crystal, symmetry, theory, result
TaO2Cl, Cmcm, "an optimally tuned hybrid (PBE-based, with a spin-orbit correction)", "calculated excess of the least direct gap over the band gap, by the optimally tuned hybrid 0.15 eV"
Rb2Ac2SeS3, R3m, G0W0 from r²SCAN, "calculated excess of the least direct gap over the band gap by G0W0, before the exciton 0.21 eV"
ScGa, "P4/mmm, tetragonal", DFT-r2SCAN, energy of formation -0.64 eV/atom
K₃Cr₂AgAs₄, "C2/m, monoclinic", DFT-r2SCAN, energy of formation -0.34 eV/atom
crocoite (PbCrO₄), -, DD-r²SCANH with spin-orbit coupling, excess of the least direct gap over the band gap by DD-r2SCANH 0.08 eV
CdZn₃S₄, "P4̄3m, cubic", r²SCAN+rVV10, volume 20.7 Å³/atom
Na2PdH4, I4/mmm, DFT-r2SCAN, density 2.89 g/cm³; energy above competing phases -20 meV/atom
BaNiC₂N₂, "I4₁/amd, tetragonal", "the learned potential PET-OMATPES, at its own relaxed structure and not DFT's", "volume in a learned potential, at its own relaxed structure 17.92 Å³ per atom; formation energy in a learned potential, at its own relaxed structures -0.222 eV per atom; energy above rivals in a learned potential, at its own relaxed structures 425 meV per atom"
K₂LaS₄Cl, "I4̄2d, tetragonal", DFT-r2SCAN, density 2.76 g/cm³; cohesive energy 3.96 eV/atom
BeBrF, "Pnma, orthorhombic", r²SCAN+rVV10, calculated band gap 6.33 eV
Cu3TaSe3S, R3m, DFT-HSE06, volume 23.2 Å³/atom
Li2RhSb, F-43m, DFT-r2SCAN, net moment 0.00 μB/atom
L12 Cu₃Al(111) slab, -, DFT-r2SCAN, surface energy 1.47 J/m2
LaMgRh₃Si, "P6̄m2, hexagonal", DFT-r2SCAN, density 7.92 g/cm³; energy above competing phases 115 meV/atom; cohesive energy 5.20 eV/atom; states at Fermi level 0.56 per eV per atom
Zn2TeS, P-4m2, DFT-r2SCAN, electronic permittivity by r2SCAN 6.72
Hg₃N₂, "R3̄m, rhombohedral", r²SCAN+D4, calculated least direct gap 2.49 eV